Calculated properties

Within r2SCAN meta-GGA, C on Al's site next to C on O's site in alpha-Al2O3 (space group R-3c) (charge -3, C1 symmetry, atom: the other of the defect's two C, with 1 C and 1 Al as neighbours) is found to have an on-site IFC along the stiffest principal axis (rest of the lattice fixed) of 83.5 eV/Å², an intermediate principal value of the onsite force-constant tensor Φii (all other atoms clamped) of 14.6 eV/Å² and an on-site force constant along the softest direction (all other atoms fixed) of 10.3 eV/Å².
Within rev-vdW-DF2, the reaction CH3CHCHC* → CH2CHCHC* + H* on Mo(110) (remark: not checked against measurements) is found to have a reaction energy at infinite separation of the adsorbed species of -0.60 eV.